Relaxed structures from a DFT study of the gas-phase protolysis Rh(acac)(cod) + HN(CH3)2 → Rh(N(CH3)2)(cod) + Hacac; Hacac: acetylacetone (enol), acac: acetylacetonate, cod: 1,5-cyclooctadiene

They can include metastable forms and fragments. Learned potentials proposed many of the starting structures.

A free molecule (10 C, 18 H, 1 N and 1 Rh atoms, singlet), relaxed in ωB97X-D3(BJ):
30
pbc="F F F"
Rh -0.818 0.266 0.15
C -1.896 2.511 0.828
H -1.398 3.424 0.439
H -2.773 2.819 1.43
H -2.341 1.977 -0.058
N -1.011 1.609 1.524
C -0.043 2.264 2.364
H -0.532 2.777 3.214
H 0.555 3.031 1.824
H 0.654 1.525 2.788
C 1.234 0.357 -0.066
H 1.603 1.278 0.401
C 0.875 -0.705 0.813
H 0.982 -0.512 1.886
C 0.919 -2.178 0.416
H 1.715 -2.336 -0.328
H 1.206 -2.779 1.292
C -0.438 -2.676 -0.12
H -1.044 -3.038 0.726
H -0.295 -3.545 -0.789
C -1.235 -1.584 -0.813
H -2.323 -1.733 -0.812
C -0.708 -0.69 -1.759
H -1.431 -0.182 -2.411
C 0.72 -0.761 -2.287
H 0.728 -0.49 -3.354
H 1.079 -1.8 -2.242
C 1.661 0.177 -1.51
H 1.649 1.173 -1.981
H 2.707 -0.177 -1.565

The products' complex (15 C, 26 H, 1 N, 2 O and 1 Rh atoms, singlet), relaxed in ωB97X-D3(BJ):
45
pbc="F F F"
Rh 0.715 -0.065 -0.001
C -5.571 1.219 -0.625
H -5.945 0.888 -1.606
H -6.2 0.799 0.169
H -5.633 2.318 -0.602
C -4.142 0.803 -0.472
O -3.345 1.28 -1.413
C -3.684 0.001 0.547
H -4.387 -0.364 1.295
C -2.295 -0.347 0.655
C -1.797 -1.173 1.798
H -1.176 -1.992 1.406
H -1.121 -0.515 2.372
H -2.61 -1.567 2.422
O -1.475 0.062 -0.211
C 0.678 -1.843 -1.172
H -0.341 -2.248 -1.127
C 0.892 -0.747 -2.018
H 0.013 -0.349 -2.539
C 2.237 -0.385 -2.634
H 2.85 -1.291 -2.753
H 2.078 0.002 -3.653
C 2.974 0.67 -1.791
H 2.65 1.675 -2.107
H 4.065 0.627 -1.969
C 2.669 0.544 -0.311
H 2.823 1.466 0.261
C 2.662 -0.667 0.419
H 2.82 -0.59 1.498
C 3.013 -2.025 -0.183
H 3.738 -1.896 -1
H 3.528 -2.632 0.577
C 1.763 -2.778 -0.673
H 1.341 -3.353 0.167
H 2.033 -3.521 -1.448
C -0.014 2.43 1.249
H -0.772 2.367 0.451
H 0.791 3.108 0.882
H -0.487 2.948 2.111
N 0.463 1.113 1.623
H -2.428 0.943 -1.204
C 1.452 1.241 2.667
H 1.048 1.831 3.515
H 1.734 0.254 3.069
H 2.391 1.758 2.357
